Calculated properties

| Formula | Symmetry | System | Theory | Remark | Result |
|---|---|---|---|---|---|
| 2H delafossite silver aluminum oxide | - | under biaxial strain of +0.75% in the (11-20) plane | GGA-PBEsol | - | ΔE vs. the undeformed cell 1.620 meV per atom; mean biaxial stress (tension positive) 3.115 GPa |
| chalcopyrite zinc tin nitride | - | at 5 GPa | r²SCAN | - | calculated minimum direct energy gap 0.462 eV |
| Mg2Zn3Te5 | R3m | - | r²SCAN+D3(BJ) | - | direction-averaged optical dielectric constant 6.540; static refractive index n(0) averaged over directions 2.557 |
| VRu2Zn | P4/mmm | at 16 GPa | r²SCAN | without LO-TO splitting | top zone-centre optical mode 297 cm-1 |
| NbNiCu2 | P4mm | - | DFT-LDA | - | DOS near E_F (about ±0.2 eV) 0.520 states/eV per atom; average electron speed at the Fermi level 4.656 10⁵ m/s |
| PbGeSi3 | R3m | using the SnGeSi3 cell parameters | GGA-PBEsol | - | DOS near E_F (about ±0.2 eV) 0.128 states/eV per atom |
| CaHN | I4mm | - | OFR2 | - | formation energy -0.85 eV per atom |
| TaOCl2Br | C2/m | - | PET-OMAD-S+D3(BJ) (machine-learned potential) | - | average volume per atom 22.6 A^3/atom |